Computed values

amorphous In-Ga-Zn oxide (In:Ga:Zn = 1:1:4), In atom (bonded to 6 O; 3.97 Å from the defect) at interstitial H (charge -1; as a hydroxyl; nearest metals Ga at 2.5 Å, Zn at 2.7 Å, In at 2.8 Å, Ga at 3.4 Å and Zn at 3.6 Å)
functional: LAK on r2SCAN geometries
remark: such values missed their lab check, which had only other elements; a learned potential made the glass; metals trap two of the electrons, and in HSE06 such forms are almost never as stable as charge +1; includes a lasting rearrangement of the glass
C_Q (e²qQ/h) of ¹¹⁵In: 65 MHz

melt-quenched amorphous InGaZnO4 (quench rate 270 K/ps), In atom (bonded to 6 O; 3.46 Å from the defect) at interstitial H (charge -1; as H on metal; nearest metals Zn at 1.7 Å, Zn at 1.7 Å, Zn at 2.4 Å, Zn at 2.5 Å and Zn at 3.0 Å)
functional: HSE06 on r2SCAN geometries
remark: such values missed their lab check, which had only other elements; a learned potential made the glass; usually not the lowest form at this charge
C_Q (e²qQ/h) of ¹¹⁵In: -213 MHz